Simulation summary

We ran VASP (PBE, rigid bands) on CN|Ge2|CH3 at −2.5% strain with 12×10¹² electrons per cm² and found that its electric-field-induced band gap shift is 0 meV, its gate voltage Vg is -1.79 V and its capacitive effective thickness is 1.86 nm.
When CH3|Ge4|CH3 with 5.5×10¹² electrons per cm² is calculated with Quantum ESPRESSO (PBE, charged gate), the electric-field-induced band gap shift is -29 meV and the gate voltage Vg is 2.00 V.
When CN|Si1Ge1Si1|F at −0.3% strain with 4×10¹² electrons per cm² is calculated with VASP (PBE, rigid bands), the electric-field-induced band gap shift is 13 meV, the gate voltage Vg is -2.70 V and the capacitive effective thickness is 1.95 nm.
When Br|Si1Ge3Si1|Br at +2% strain with 20×10¹² electrons per cm² is calculated with VASP (PBE, rigid bands), the electric-field-induced band gap shift is -35 meV, the gate voltage Vg is 1.49 V and the capacitive effective thickness is 1.61 nm.
When H|Ge1Si2|H at −1% strain with 20×10¹² holes per cm² is calculated with our DFT code (LDA, rigid bands), the electric-field-induced band gap shift is 75 meV and the capacitive effective thickness is 1.71 nm.
We ran VASP (PBE, rigid bands) on a 1% tensile-strained H/Ge₃Si₁/methyl film with a sheet electron concentration of 19×10¹² cm⁻² and found that its electric-field-induced band gap shift is 54 meV, its gate voltage Vg is 2.44 V and its capacitive effective thickness is 1.85 nm.
When CH3|Ge1Si1|H at +0.9% strain with 16.5×10¹² holes per cm² is calculated with r2SCAN, the electric-field-induced band gap shift is 21 meV.
When H|Si3|Br at −2.5% strain with 8×10¹² holes per cm² is calculated with r2SCAN, the electric-field-induced band gap shift is -58 meV.
When the Cl–Si₆–H film strained by +1.5% at a 2D hole density of 2.4×10¹³ cm⁻² is calculated with our DFT code (LDA, charged gate), the electric-field-induced band gap shift is -33 meV, the gate voltage Vg is -3.04 V and the capacitive effective thickness is 1.50 nm.
When H|Si2|Br at +1% strain with 5×10¹² holes per cm² is calculated with our DFT code (LDA, charged gate), the electric-field-induced band gap shift is -39 meV, the gate voltage Vg is -0.693 V and the capacitive effective thickness is 1.81 nm.
When CN|Ge2|H at −2.5% strain with 6×10¹² electrons per cm² is calculated with our DFT code (LDA, rigid bands), the electric-field-induced band gap shift is 11 meV, the gate voltage Vg is -2.96 V and the capacitive effective thickness is 2.24 nm.
When H|Si1Ge1|H at +1% strain with 24.5×10¹² holes per cm² is calculated with Quantum ESPRESSO (PBE, charged gate), the electric-field-induced band gap shift is -31 meV.